Within r2SCAN+U, TlBa2Cu2CmO7 (space group Pmm2) is found to have an average Bader volume per Tl atom of 19.7 Å^3, an average Bader volume per Ba atom of 22.2 Å^3, an average Bader volume per Cu atom of 10.1 Å^3, a Bader basin volume averaged over Cm sites of 15.9 Å^3 and an average Bader volume per O atom of 13.0 Å^3.
Within r2SCAN, CsCl-type BeRh is found to have an average Bader volume per Rh atom of 19.1 Å^3 and an average Bader volume per Be atom of 2.0 Å^3.
Al4Au3PdBa2 (space group P-4m2) was studied in r2SCAN, where its average Bader volume per Ba atom equals 25.1 Å^3, its average Bader volume per Pd atom equals 26.5 Å^3, its average Bader volume per Au atom equals 33.9 Å^3 and its average Bader volume per Al atom equals 11.3 Å^3.
Within r2SCAN, BiPd2 (space group I4/mmm) is found to have an average Bader volume per Pd atom of 17.7 Å^3 and an average Bader volume per Bi atom of 20.4 Å^3.
Within r2SCAN+rVV10, CrGa2Te4 (space group P-3m1) is found to have an average Bader volume per Ga atom of 18.9 Å^3, an average Bader volume per Cr atom of 13.1 Å^3 and an average Bader volume per Te atom of 38.8 Å^3.
Within r2SCAN, Sn3AuAg (space group C2/c) is found to have an average Bader volume per Ag atom of 20.9 Å^3, an average Bader volume per Au atom of 24.9 Å^3 and an average Bader volume per Sn atom of 24.1 Å^3.
Rh3HfMg2 (space group P-3m1) was studied in r2SCAN, where its average Bader volume per Mg atom equals 5.2 Å^3, its average Bader volume per Hf atom equals 12.8 Å^3 and its average Bader volume per Rh atom equals 23.3 Å^3.
Hg2TlRbCl8 (space group P-1) was studied in r2SCAN+rVV10, where its average Bader volume per Rb atom equals 29.1 Å^3, its average Bader volume per Tl atom equals 18.1 Å^3, its average Bader volume per Hg atom equals 23.9 Å^3 and its average Bader volume per Cl atom equals 31.1 Å^3.
Within r2SCAN+rVV10, CaGeTe2 (space group Pm) is found to have an average Bader volume per Ca atom of 14.5 Å^3, an average Bader volume per Ge atom of 22.9 Å^3 and an average Bader volume per Te atom of 42.3 Å^3.
Within r2SCAN+rVV10, Cu2BiSe3 (space group Cc) is found to have an average Bader volume per Bi atom of 27.5 Å^3, an average Bader volume per Cu atom of 14.7 Å^3 and an average Bader volume per Se atom of 28.1 Å^3.
Within r2SCAN, Zn6RhMg2 (space group P4_2/mnm) is found to have an average Bader volume per Mg atom of 5.5 Å^3, an average Bader volume per Rh atom of 22.0 Å^3 and an average Bader volume per Zn atom of 16.6 Å^3.
LaY2Si4 (space group Immm) was studied in r2SCAN, where its average Bader volume per La atom equals 22.1 Å^3, its average Bader volume per Y atom equals 16.9 Å^3 and its average Bader volume per Si atom equals 23.8 Å^3.
Within r2SCAN, InSr2Ge (space group P2_1/m) is found to have an average Bader volume per Sr atom of 22.7 Å^3, an average Bader volume per In atom of 43.2 Å^3 and an average Bader volume per Ge atom of 41.6 Å^3.
Within r2SCAN+rVV10, BaMnS2 (space group Pnma) is found to have an average Bader volume per Ba atom of 26.1 Å^3, an average Bader volume per Mn atom of 13.4 Å^3 and an average Bader volume per S atom of 30.1 Å^3.
Li3TlTiSe4 (space group P-43m) was studied in r2SCAN+rVV10, where its average Bader volume per Li atom equals 4.1 Å^3, its average Bader volume per Tl atom equals 37.7 Å^3, its average Bader volume per Ti atom equals 10.9 Å^3 and its average Bader volume per Se atom equals 47.7 Å^3.
Within r2SCAN, RuMn3Zr2 (space group P6_3/mmc) is found to have an average Bader volume per Zr atom of 15.2 Å^3, an average Bader volume per Mn atom of 15.1 Å^3 and an average Bader volume per Ru atom of 21.9 Å^3.
Ni3FeY2Ge4 (space group P-4m2) was studied in r2SCAN, where its average Bader volume per Y atom equals 15.0 Å^3, its average Bader volume per Fe atom equals 13.7 Å^3, its average Bader volume per Ni atom equals 14.7 Å^3 and its average Bader volume per Ge atom equals 18.0 Å^3.
Within r2SCAN, Ti8GaSb2 (space group C2/m) is found to have an average Bader volume per Ti atom of 14.5 Å^3, an average Bader volume per Ga atom of 22.8 Å^3 and an average Bader volume per Sb atom of 29.2 Å^3.
Within r2SCAN+rVV10, NbNaOCl4 (space group C2) is found to have an average Bader volume per Na atom of 10.4 Å^3, an average Bader volume per Nb atom of 10.2 Å^3, an average Bader volume per O atom of 14.8 Å^3 and an average Bader volume per Cl atom of 30.7 Å^3.
Within r2SCAN+rVV10, Cs3AsCl6 (space group P21/c) is found to have an average Bader volume per Cs atom of 38.9 Å^3, an average Bader volume per As atom of 13.9 Å^3 and an average Bader volume per Cl atom of 34.7 Å^3.
Within r2SCAN, HfVCo4 (space group F-43m) is found to have an average Bader volume per Hf atom of 13.2 Å^3, an average Bader volume per V atom of 11.7 Å^3 and an average Bader volume per Co atom of 13.1 Å^3.
Within r2SCAN, PbAgDy (space group P6_3mc) is found to have an average Bader volume per Dy atom of 18.8 Å^3, an average Bader volume per Ag atom of 23.7 Å^3 and an average Bader volume per Pb atom of 31.2 Å^3.
Ba8Bi4O17 (space group Cm) was studied in r2SCAN, where its average Bader volume per Ba atom equals 24.7 Å^3, its average Bader volume per Bi atom equals 14.5 Å^3 and its average Bader volume per O atom equals 15.7 Å^3.
Within r2SCAN, Mn2Ga2Sn (space group C2/m) is found to have an average Bader volume per Mn atom of 13.6 Å^3, an average Bader volume per Ga atom of 19.3 Å^3 and an average Bader volume per Sn atom of 23.7 Å^3.
Within r2SCAN, zirconium(IV) oxide (space group Pnma) is found to have an average Bader volume per Zr atom of 10.1 Å^3 and an average Bader volume per O atom of 12.7 Å^3.
Within r2SCAN, sodium aluminum molybdate (space group C2/c) is found to have an average Bader volume per Na atom of 8.9 Å^3, an average Bader volume per Al atom of 3.2 Å^3, an average Bader volume per Mo atom of 10.9 Å^3 and an average Bader volume per O atom of 16.6 Å^3.
ScLa2TlO6 (space group P2_1/c) was studied in r2SCAN, where its average Bader volume per Tl atom equals 15.0 Å^3, its average Bader volume per La atom equals 18.4 Å^3, its average Bader volume per Sc atom equals 8.2 Å^3 and its average Bader volume per O atom equals 13.7 Å^3.
Within r2SCAN, ZnCdSrO3 (space group P2_1/m) is found to have an average Bader volume per Sr atom of 15.7 Å^3, an average Bader volume per Cd atom of 14.6 Å^3, an average Bader volume per Zn atom of 10.4 Å^3 and an average Bader volume per O atom of 13.4 Å^3.
Within r2SCAN, GaPtRh6 (space group C2/m) is found to have an average Bader volume per Rh atom of 14.1 Å^3, an average Bader volume per Pt atom of 15.8 Å^3 and an average Bader volume per Ga atom of 10.8 Å^3.
Within r2SCAN, AgPt3B (space group P-6m2) is found to have an average Bader volume per Pt atom of 17.3 Å^3, an average Bader volume per Ag atom of 15.6 Å^3 and an average Bader volume per B atom of 5.4 Å^3.
InV4C2S (space group P-6m2) was studied in r2SCAN, where its average Bader volume per V atom equals 9.1 Å^3, its average Bader volume per In atom equals 22.3 Å^3, its average Bader volume per C atom equals 11.3 Å^3 and its average Bader volume per S atom equals 16.4 Å^3.
AuCuSc2C (space group P4/mmm) was studied in r2SCAN, where its average Bader volume per Sc atom equals 10.5 Å^3, its average Bader volume per Cu atom equals 14.1 Å^3, its average Bader volume per Au atom equals 29.8 Å^3 and its average Bader volume per C atom equals 13.4 Å^3.